Simulation summary

Crystal; Symmetry; Case; Method; Remark; Result
zircon-type BiVO4; -; biaxially strained by -2.4% in the (001) plane; mBJ+SOC; -; theoretical energy gap 2.62 eV
monoclinic Rb4ZnCdGeSn; Cm, #8; with the lattice vectors of Rb4ZnCdPbSn; DFT (PBEsol); doubtful: the gap is so narrow that the bands may be inverted; average electron effective mass 0.27 m0